PBE run on TiHfPbSrO₆ (I4̄, #82), +2% biaxial strain in the (100) plane, other dimensions held (remark: doubtful) finished: effective mass of electrons = 0.84 m₀
GLLB-SC run on Zn₅CdS₆ (P3m1, #156) finished: m_h* (harmonic average over directions) = 0.650 m₀
PBEsol run on Mo₃WTaAs₅ (P3m1, #156) finished: density of states within about 0.2 eV of the Fermi energy = 0.456 states/eV per atom
HSE06@PBE run on orthorhombic tridymite (SiO2) (C2221) finished: calculated energy gap = 7.3 eV [measured: SiO2 (phase not stated): band gap = 9.0 eV (indirect)]